With r2SCAN+rVV10, we obtain for cubic Rb2Se(111)/cubic Si(111) a shortest interatomic distance across the interface of 2.31 angstrom.
Calculations on marcasite-type CuSe2(010)/orthorhombic Gd3NbO7(010) with r2SCAN+rVV10 yield a shortest interatomic distance across the interface of 1.94 angstrom and an interface dipole potential step ΔV of 0.47 eV.
With r2SCAN+rVV10, we obtain for cubic HfN(100)/zinc-blende AlSb(110) a shortest interatomic distance across the interface of 2.94 angstrom and an interface dipole potential step ΔV of -2.66 eV.
With r2SCAN+rVV10, we obtain for fcc Ni(110)/orthorhombic Si2CN4(100) a shortest interatomic distance across the interface of 1.87 angstrom and an interface dipole potential step ΔV of -1.08 eV.